{"formula": "monoclinic La4TiAsTe2", "sg": "#10", "xc": "mBEEF", "net spin moment [μB/atom]": 0.77}
{"formula": "hexagonal ErSH", "sg": "#187", "xc": "LDA", "net spin moment [μB/atom]": 0.97}
{"formula": "monoclinic Mn13Co2", "sg": "#12", "xc": "r²SCAN", "remark": "doubtful", "net spin moment [μB/atom]": 1.27}
{"formula": "tetragonal Fe3Rh4Si", "sg": "#139", "xc": "PBEsol", "remark": "doubtful: it relaxed to a cell whose proportions differ from the given one's by over 8%", "net spin moment [μB/atom]": 0.00}
{"formula": "Co4Pd5PtNi2", "sg": "P1", "case": "P1 order with 25% unlike pairs", "xc": "WC", "net spin moment [μB/atom]": 0.91}
{"formula": "cubic MnCo", "sg": "#221", "case": "+4.5% uniaxial strain along [001], other dimensions held", "xc": "r²SCAN", "net spin moment [μB/atom]": 2.03}
{"formula": "tetragonal Fe4IrGa5", "sg": "#123", "case": "on the lattice of Fe4IrAl5", "xc": "PBEsol", "net spin moment [μB/atom]": 0.23}
{"formula": "trigonal Mn2FeCoNi2", "sg": "#156", "case": "+3% shear strain between [11-20] and [1-100]", "xc": "PBEsol", "net spin moment [μB/atom]": 1.93}
{"formula": "MnCo2B4", "sg": "Immm", "xc": "PBEsol", "net spin moment [μB/atom]": 0.22}
{"formula": "tetragonal TaFe6In", "sg": "#123", "xc": "LAK", "net spin moment [μB/atom]": 1.73}
{"formula": "WV3S4Se2Te2", "sg": "P3m1", "xc": "rev-vdW-DF2", "net spin moment [μB/atom]": 0.21}
{"formula": "Tl3ErV2O8", "sg": "P-3m1", "xc": "r2SCAN+SOC", "net spin moment [μB/atom]": 0.21}
{"formula": "trigonal Cr3NbV2N6", "sg": "#156", "xc": "HSE06", "remark": "doubtful", "net spin moment [μB/atom]": 0.42}
{"formula": "monoclinic Ta2MnSe4", "sg": "#12", "case": "spins 120° spiral", "xc": "HSE06", "net spin moment [μB/atom]": 0.00}
{"formula": "tetragonal Gd2AgZn", "sg": "#123", "case": "-1% biaxial strain in the (001) plane", "xc": "PBEsol", "net spin moment [μB/atom]": 3.65}
{"formula": "cubic Sc4TiTe3", "sg": "#221", "xc": "HSE06", "remark": "doubtful", "net spin moment [μB/atom]": 0.38}